Compound  Space group  System  Theory  Remark  E_vac − E_CBM [eV]  measured
GeS₂  P4₂/nmc  two-dimensional (2D) nanosheet, 2 monolayers  r2SCAN  -  4.21  -
MoS₂  -  two-dimensional (2D) nanosheet  r2SCAN  -  4.39  -
Sb₂Te₃  R3̄m  two-dimensional (2D) nanosheet, 3 monolayers  revPBE+D3(BJ)  -  4.15  -
ScAlN₂ (112̄0)  R3m  film 11.5 angstroms in thickness  r2SCAN  -  1.93  -
In₂PAs (112̄0)  R3m  film 8.6 angstroms in thickness  PBE  -  4.07  -
theta-Al₂O₃ (100)  -  film 17.4 angstroms in thickness  PBE  -  2.56  Al2O3 (amorphous): electron affinity 3 eV
SnGeSe₂  Pmc2₁  two-dimensional (2D) nanosheet, layer count 1  LDA  doubtful  3.62  -
Ga₃AlAs₂P₂ (010)  Cm  film 7.9 angstroms in thickness  r2SCAN+D3(BJ)-ATM  -  4.07  -
CuPt-type InAlP₂ (112̄0)  -  film 8.1 angstroms in thickness  HSE06@PBE  -  3.77  -
zincblende GaN (110)  -  film 6.4 angstroms in thickness  PBE  -  4.24  GaN (P63mc): electron affinity 4.1 eV
PbSnSeTe (112̄0)  R3m  film 4.4 angstroms in thickness  PBEsol  -  3.62  -
ZrMo₂O₈  -  point defect Nb(Mo) in a sheet, 25% Nb substitution  PBEsol  doubtful  8.33  -
BiSbSTe₂  R3m  two-dimensional (2D) nanosheet, 2 monolayers  optB86b-vdW  doubtful  4.19  -
MgTe  -  (112̄0) surface slab, thickness t ≈ 9 Å  PBE  -  3.16  -
Ga₂TeSe  P3̄m1  two-dimensional (2D) nanosheet, layer count 1  r2SCAN+D3(BJ)  doubtful  4.01  -
BaSnF₄  P4/nmm  two-dimensional (2D) nanosheet, layer count 1  PBE+D3(BJ)  -  1.41  -
zincblende CuCl (110)  -  film 9.6 angstroms in thickness  PBE+D3(BJ)  doubtful: the cells may differ in a second way, such as a distortion that only some of them made, so their differences needn't come from the stated change  4.09  -
KLaTi₂O₆ (100)  I4̄2m  film 10.9 angstroms in thickness  PBEsol  -  3.79  -
α-quartz SiO₂ (0001)  -  film 9.1 angstroms in thickness  PBEsol  -  4.75  SiO2 (phase not stated): electron affinity 0.9 eV
Ge2AsP  -  sheet  r2SCAN  -  3.85  -
BaCl2  P-62m  (10-10) surface, 13.9 Å film  PBE  -  2.09  -
4H-SiC  P63mc  (10-10) surface, 5.3 Å film, hydrogen-capped  r2SCAN  -  1.72  -
wurtzite MgSe (112̄0)  -  film 8.4 angstroms in thickness  HSE06@PBE  -  3.11  -
m-HfO₂ (001)  -  film 7.8 angstroms in thickness  HSE06@PBE  -  2.38  HfO2 (phase not stated): electron affinity 2.7 eV